compound	case	theory	remark	result
surface reaction CH3CH2C(O)CHCCC_ads → CH3CHC(O)CHCCC_ads + H_ads on single-crystal Ir(211)	-	optB88-vdW//rev-vdW-DF2	the same calculation in rev-vdW-DF2 missed its lab check	activation barrier from the adsorbed reactant 0.82 eV
BCl* dissociation to B* and Cl* on the Mo(111) surface	-	RPBE//rev-vdW-DF2	the saddle has no imaginary mode on a rigid slab; the saddle is mainly another motion than the bond's breaking	activation barrier from the adsorbed reactant 0.05 eV
B–O bond scission of BO* to B* + O* over the Al/Ni termination of NiAl(110)	-	optB88-vdW//rev-vdW-DF2	the same calculation in rev-vdW-DF2 missed its lab check; the barrier may be too low, as DFT didn't follow the whole path	activation barrier from the adsorbed reactant 1.40 eV
the reaction Ru(CH3NC(CH3)NCH2)(Me-amd)(CO)2* → Ru(Me-amd)(CO)2* + CH3NC(CH3)NCH2* on Ru(10-15)	Me-amd: N,N'-dimethylacetamidinate	rev-vdW-DF2	this method missed its lab check; further bonds break past the saddle	activation barrier from the adsorbed reactant 0.44 eV
Al(C2H5)3I* → Al(C2H5)3* + I* on the Al-terminated Al3Ti(110) surface	-	rev-vdW-DF2	this method missed its lab check; only an estimate, as no saddle converged; a reactant or product has no intact minimum	activation barrier from the adsorbed reactant 0.32 eV
SiH3I* → SiH3* + I* on the Si-terminated NiSi2(111) surface	-	optB88-vdW//rev-vdW-DF2	the same calculation in rev-vdW-DF2 missed its lab check	activation barrier from the adsorbed reactant 0.37 eV; energy of the transition state relative to the gas-phase reactant -0.10 eV
fragmentation of surface-bound Mo(CH3C(CH2)(CH3)N) into adsorbed atomic molybdenum and adsorbed CH3C(CH2)(CH3)N on the silicon-terminated Mo5Si3(110) facet	-	r²SCAN+rVV10//rev-vdW-DF2	the same calculation in rev-vdW-DF2 missed its lab check	activation barrier from the adsorbed reactant 0.96 eV
fragmentation Ta(NH)Br2(a) → TaBr2(a) + NH(a) on (10-11)-oriented ε-TaN with nitrogen termination	-	rev-vdW-DF2	this method missed its lab check; the saddle has no imaginary mode on a rigid slab	activation barrier from the adsorbed reactant 1.02 eV